hybrid DFT (HSE06) gives a nearest-neighbor Nb_{Zr}–Fᵢ pair in m-zirconium(IV) oxide (charge -2, spin 1, about C1 symmetry, nucleus: Zr with 7 O at 2.08 to 2.25 Å, 3.51 Å from the atom with the most spin) (remark: hardly checked against measurements for such a metal; the isotropic part is numerically unsure by about 3 MHz; the isotropic part lacks core polarization) a ⁹¹Zr isotropic hyperfine coupling constant of -3.49 MHz.